DFT results

r2SCAN meta-GGA run on K2CS3·2H2O in P1 finished: mean atomic volume = 17.3 Å^3/atom
r2SCAN meta-GGA run on UCoIrAlSi in P4/nmm finished: mean atomic volume = 16.3 Å^3/atom
r2SCAN meta-GGA run on Ba2NiH5 in Pmn21 finished: largest atomic magnetic moment = 0.68 μ_B, net magnetization = 0.00 T, energy change from FM to the most stable non-FM ordering = -21 meV per magnetic atom
HSE06 hybrid DFT run on SrHgOS in P63mc finished: computed E_g (direct) = 1.85 eV, bandgap calculated with spin–orbit coupling (SOC) = 1.84 eV, mass density = 6.36 g/cm³, decomposition energy (negative if stable) = 265 meV per atom